Calculated properties

When CH2CHCH2-precovered Rh(111) (3.2 CH2CHCH2 per nm²) with adsorbed Rh(CH2CHCH2)3 (lateral cell area: 1.57 nm²) is calculated with RPBE//rev-vdW-DF2 (remark: the same calculation in rev-vdW-DF2 missed its lab check on clean surfaces), the adsorption energy (negative if bound) is 0.25 eV.
When an O atom (neighbours Ga at 1.84 Å (which has 5 O), Ga at 1.89 Å (5 O), In at 2.13 Å (6 O); 2.68 Å from the defect) at an O vacancy holding two H (charge 0; as two H on metals; the missing O was bonded to 1 Ga and 3 Zn; nearest metals Zn at 1.7 Å, Zn at 1.9 Å, Zn at 1.9 Å, Ga at 2.4 Å and In at 3.5 Å) in amorphous In-Ga-Zn oxide (In:Ga:Zn = 1:2:1) is calculated with HSE06 on r2SCAN geometries (remark: such values missed their lab check; a learned potential made the glass; includes a lasting rearrangement of the glass), the quadrupole coupling C_Q of ¹⁷O is 4.03 MHz and the field-gradient asymmetry η is 0.81.
When TaCl5/β-Ga2O3(010) (clean surface) (molecular adsorbate, areal density 0.73 nm⁻²) is calculated with rev-vdW-DF2//r2SCAN+rVV10 (remark: not checked against measurements; partly dissociated, with a bond stretched by over 18%; the surface is metastable, as it has a lower form; at best metastable, as a reacted form is lower in r2SCAN+rVV10), the adsorption energy (negative if bound) is -3.20 eV.
We ran r2SCAN ΔSCF on r2SCAN+rVV10 geometries on a surface Si atom (bonded to 3 Si, and to Cl of the adsorbate; 0.4 Å below the adsorbate-free surface's top heavy atom; one of 2 alike) beside intact adsorbed TaCl5 on bare Si(100), with buckled dimers (p(2×2)) (coverage 0.85 per nm²) (remark: its lab check passed, but had no case like this; partly dissociated, with a bond stretched by over 18%; at best metastable, as a reacted form is lower) and found that its core-level Si 2p3/2 binding energy (from the vacuum level of the adsorbate-free surface, calibrated to one measured line) is 105.04 eV, its core-level Si 2p3/2 binding-energy shift (relative to the substrate's own line) is 0.80 eV, its initial-state part of the Si 2p3/2 shift (relative to the substrate's own line) is 0.78 eV and its final-state (screening) part of the Si 2p3/2 shift (relative to the substrate's own line) is 0.02 eV.
When the B(OH)2-OSi(OH)3 + H3O⁺ acid hydrolysis reaction in water (B-O cleavage, borosilicate glass cluster model) (microsolvated by 3 extra waters, 1 mol/L etchant, associative route) is calculated with ωB97M-V/C-PCM//B3LYP-D4 (remark: this method missed its lab check; the change with temperature is unreliable; probably too high, as the hydronium must stay beside the bond), the log10 of the Eyring rate per bond in s⁻¹ (80 °C, 1 mol/L of etchant) is -0.4 and the log10 of the Eyring rate per bond in s⁻¹ (160 °C, 1 mol/L of etchant) is 0.1.
We ran r2SCAN+rVV10 on a free-standing (-111) film of 3 cation layers cut from monoclinic (P21/c) Hf0.5Zr0.5O2 (Hf and Zr in alternate planes, with 4 × (O replaced by 2 F) on each face per 44 Å² cell) (remark: not checked against measurements) and found that its surface stress along the cell's 6.73 Å edge (positive if tensile) is -0.13 N/m, its surface stress perpendicular to the cell's 6.73 Å edge (positive if tensile) is -1.09 N/m and its magnitude of the shear surface stress along the cell's 6.73 Å edge is 0.69 N/m.
We ran HSE06 ΔSCF on r2SCAN geometries on an O atom (neighbours Ga at 1.85 Å (which has 6 O), Ga at 1.96 Å (5 O), In at 2.01 Å (5 O); 2.88 Å from the defect) at an O vacancy holding one H (charge -1; as H on metal; the missing O was bonded to 1 In and 2 Ga; nearest metals Ga at 1.9 Å, Ga at 2.1 Å, In at 2.2 Å, In at 3.5 Å and Ga at 3.7 Å) in amorphous In-Ga oxide (In:Ga = 1:1) (remark: not checked against measurements; a learned potential made the glass; metals trap two of the electrons, and in HSE06 such forms are almost never as stable as charge +1; without the cell's charged background, about 0.2 eV higher per unit of positive charge) and found that its core-level O 1s binding-energy shift (relative to its element's mean in the defect-free film) is -0.38 eV.
We ran optB88-vdW//rev-vdW-DF2 on Cp adsorbed on Mo(110) precovered with 10.7 O per nm² (lateral cell area: 1.12 nm²) (remark: the same calculation in rev-vdW-DF2 missed its lab check on clean surfaces; the layer has a lower arrangement that the search missed) and found that its formation energy (against CH4(g) and H2(g)) is 4.27 eV and its change in adsorption energy from the clean surface (positive if weaker) is 0.64 eV.
When [Pd(C3H4N2)(H2O)3]²⁺(aq) ⇌ [Pd(C3H4N2)(OH)(H2O)2]⁺(aq) + H⁺(aq) (ligand, in any protonation state: imidazole) is calculated with ωB97M-V/SMD//B3LYP-D4 with 12 explicit outer waters plus a DLPNO-CCSD(T) correction found without them (remark: the same calculation in ωB97M-V/SMD missed its lab check; the method's mean absolute error on like measurements is 1.9 log units; a structure keeps a stray imaginary mode), the pKa at 25 °C is 3.3.
When (Ca, H) co-doped rutile TiO2 (1 Ti-site Ca and 2 interstitial H in 16 f.u.) (lowest-energy config. found, stress = 0, SG P1, ideal rutile axes, a ≤ b) is calculated with PBEsol on r2SCAN+rVV10 geometries (remark: not checked against measurements; the rutile cell can't hold a distortion that may lower it), the mean Born effective charge of O along a is -2.87 e, the mean Born effective charge of O along b is -2.89 e, the mean Born effective charge of O along c is -3.44 e, the mean Born effective charge of H along a is 0.80 e, the mean Born effective charge of H along b is 0.51 e and the mean Born effective charge of H along c is 0.42 e.
When a La_Y center in yttrium aluminum garnet (Y3Al5O12) (chemical potentials referenced to the elemental phases) is calculated with HSE06 (remark: not converged with the cell's size; a hybrid suits this metal reservoir poorly; not checked against measurements), the formation energy with Fermi level at valence band top (charge -1) is 7.12 eV.
We ran r2SCAN on r2SCAN+rVV10 geometries on a Cl atom (bonded to 3 Ru of the surface) of the adsorbed product of the step TiCl4 → TiCl3* + Cl* on bare Ru(0001) slab (adsorption density 0.99 nm⁻²) (remark: the product may have lower forms) and found that its Bader charge of Cl (ground state) is -0.47 e, its Bader charge of Cl (with the core hole, counting its charge) is -0.03 e and its adsorbate's gain of Bader electrons with the core hole (which overstates the charge transfer) is 0.63.
When Na on Al's site in zinc-blende AlP [F-43m] (charge -2, no free-carrier scattering) is calculated with PBEsol (partly with r2SCAN force constants) + T-matrix and Boltzmann transport (remark: the same calculation in r2SCAN missed its lab check on dopants that give free carriers; the defect's scattering is probably a little low), the threshold defect concentration (lowering the lattice thermal conductivity at 300 K by 10%) is 3.2e+18 cm⁻³ and the threshold defect concentration (lowering the lattice thermal conductivity at 300 K by 50%) is 7.8e+19 cm⁻³.
We ran optB88-vdW//r2SCAN+rVV10 on the reaction O-H* + HfI4 → O-HfI3* + HI at a full inhibitor layer of trimethoxy(propyl)silane (bound by Si(nPr)(OMe)3 + H* → SiC5H13O2* + CH4O; 2.8 per nm²), less one molecule per cell, on non-crystalline SiO2 with 4.1 surface OH groups per square nanometer (slab cell with a surface area of 1.45 nm²) (remark: not checked against measurements; one patch of a glass that a learned potential made; the slab has a lower form) and found that its transition-state energy (relative to the separated reactants) is -0.82 eV, its activation barrier (from the adsorbed state) is 0.60 eV, its shift of the transition-state energy by the inhibitor (inhibited less uninhibited surface, each at its best site) is 0.05 eV, its reaction energy (from the separated reactants to the adsorbed products) is -1.21 eV and its reaction energy (from the separated reactants to the separated products) is -0.82 eV.
We ran PBEsol on r2SCAN+rVV10 geometries on RP-phase Sr4Ti3O10 ((001) film clamped to the lattice of SrVO3, space group Cmce, the ideal Ruddlesden-Popper cell's axes a ≤ b) (remark: not checked against measurements) and found that its mean Born effective charge of O along a is -3.18 e, its mean Born effective charge of O along b is -3.18 e and its mean Born effective charge of O along c is -2.85 e.
We ran ωB97X-D3(BJ) on gaseous OsOCl2 (name: dichlorooxoosmium) and found that its zero-point energy is 0.154 eV.
We ran DD-RSH-CAM on interstitial C in gamma-InSe [R3m] and found that its distance from the C atom to its nearest neighbour, Se (charge +1) is 1.74 Å and its distance from the C atom to its nearest neighbour, Se (charge 0) is 1.97 Å.
When a freestanding (001)-oriented monoclinic HfO2 (P21/c) thin film with a thickness of 6 cation layers (adsorbate density 4 H2O/26 Å² on each face) is calculated with r2SCAN+rVV10 (remark: the same calculation in HSE06 missed its lab check; some molecules are loosely bound and turn easily; sensitive to the arrangement of H; the k-mesh can miss a band edge), the ionisation energy (from the bulk band edge, mean of both faces) is 6.74 eV.
We ran r²SCAN on O migration by the interstitial mechanism in AuAl2 [Fm-3m] (at the highest saddle for diffusion in three dimensions, O next to 3 Al) and found that its Bader charge of O is -1.60 e and its Bader volume of O is 13.5 Å³.
When Co substituting for Mo in free-standing monolayer 2H-MoS2 is calculated with rev-vdW-DF2 (remark: not checked against measurements), the formation energy when neutral (from hcp Co and bcc Mo) is 4.04 eV.
When the gas-phase ion-pair formation e⁻ + GeN → Ge⁻ + N⁺ + e⁻ (parent molecule: germanium mononitride) is calculated with PBE0-D3(BJ)//ωB97X-D3(BJ) (remark: not checked against measurements), the thermochemical threshold energy at 0 K is 16.82 eV.
When an O atom (bonded to 3 In and 1 Zn; to 2 In, 1 Ga and 1 Zn without the defect; 3.37 Å from the defect) at interstitial H (charge +1; as a hydroxyl; nearest metals Zn at 2.4 Å, Zn at 2.4 Å, In at 2.7 Å, In at 2.8 Å and In at 2.8 Å) in amorphous mixed oxide of indium, gallium and zinc in the atomic proportions 2:1:3 is calculated with HSE06 on r2SCAN geometries (remark: such values missed their lab check; a learned potential made the glass), the quadrupole coupling C_Q of ¹⁷O is 1.61 MHz.
We ran G0W0 from r2SCAN + r2SCAN relaxation energies on a Mo_Ba center in tetragonal BaTiO3 [No. 99] (remark: the perfect host is probably unstable at 0 K; less sure for a partly filled d or f shell; a charge may not be stable; the host's gap is unsure; not converged with the cell's size; not checked against measurements) and found that its transition level above valence band (+4/+3) is 1.59 eV.
When an O atom (bonded to 1 In and 2 Zn at 1.91 to 2.05 Å) in low-density amorphous InGaZnO4 (5.24 g/cm³) (defect-free quenched configuration #1) is calculated with r2SCAN with semicore states (remark: such values missed their lab check; a learned potential made the glass; the sign means little, as η is near 1), the quadrupole coupling C_Q of ¹⁷O is -4.35 MHz.
We ran HISS on an N dangling bond (backed by two Si and one Ga) near the interface of Si3N4 on the polar faces of Al0.25Ga0.75N (1.1 Å into the amorphous Si3N4 from interface 1, the metal face, (0001), of Al0.25Ga0.75N against Si3N4) (remark: one site in one model; the same calculation in HSE06 missed its lab check) and found that its transition level above valence band of Al0.25Ga0.75N (+1/0) is 1.81 eV and its transition level above valence band of Al0.25Ga0.75N (0/-1) is 2.14 eV.
We ran HSE06+D3(BJ) on a dangling bond on oxygen bridging two hafnium atoms, with hydrogen introduced, near the interface of an amorphous HfO2 film on a single layer of WSe2 (at a depth of 1.1 Å in amorphous HfO2 from interface 1) (remark: one site in one model; a lower structure may be missing; not checked against measurements) and found that its binding energy (positive if bound) relative to interstitial H 5.3 Å into the amorphous HfO2 (Fermi level at the VBM of monolayer WSe2) is 0.94 eV, its binding energy (positive if bound) relative to interstitial H 5.3 Å into the amorphous HfO2 (Fermi level at mid-gap of monolayer WSe2) is 0.94 eV and its binding energy (positive if bound) relative to interstitial H 5.3 Å into the amorphous HfO2 (Fermi level at the CBM of monolayer WSe2) is 0.47 eV.
When the Cl_Cu–F_Cu defect pair in Cu [No. 225] (supercell size: 108 sites) is calculated with RPBE on rescaled r2SCAN geometries (remark: the same calculation in r2SCAN missed its lab check on indium's pairs in Cu and Ag; the two sharing one site, which wasn't tried, may be lower), the binding energy (of the most stable configuration found, positive if they attract) is 0.679 eV.
When the V_C–N complex in TaC [No. 225] (N coordinated by 6 Ta) is calculated with PBEsol on rescaled r2SCAN geometries (remark: not checked against measurements), the binding energy of interstitial N to the vacancy (positive if they attract, without zero-point energy) is 5.20 eV and the binding energy of interstitial N to the vacancy (positive if they attract, with zero-point energy from r2SCAN) is 5.26 eV.
We ran LDA on t-ZrO2:Al (P42/nmc) with 6.25% Al on the cation sublattice and 1.56% charge-compensating V_O on the O sublattice (ε_xx = ε_yy = -3% referred to the polar phase's (111) plane, this phase's own lowest-energy orientation, one SQS realization, Zr30Al2O63) (remark: not checked against measurements) and found that its shortest edge of the pseudocubic cell is 5.000 Å, its middle edge of the pseudocubic cell is 5.009 Å and its longest edge of the pseudocubic cell is 5.127 Å.
When TaN [No. 187] (WC-type phase, preloaded to 2 GPa in hydrostatic tension, then stretched along [0001], other stresses kept at their preload values, stress and strain measured from the preloaded state) is calculated with r²SCAN, the distance between the Ta-N neighbours that the load stretches most (at 12.5% tensile strain) is 2.334 Å and the distance between the Ta-N neighbours that the load stretches most (at 15% tensile strain) is 2.357 Å.
When the gas-phase reaction V(NtBu)(OMe)3 → V(NtBu)(OMe)2 + OMe is calculated with CCSD(T)//PBE0-D3(BJ) (remark: not checked against measurements), the bond dissociation enthalpy at 298 K is 365.7 kJ/mol.
We ran r2SCAN-D4//ωB97X-D3(BJ) on the gas-phase ion-pair formation e⁻ + ZrCl3(NH2) → ZrCl2(NH2)⁺ + Cl⁻ + e⁻ (remark: not checked against measurements) and found that its thermochemical threshold energy at 0 K is 8.50 eV.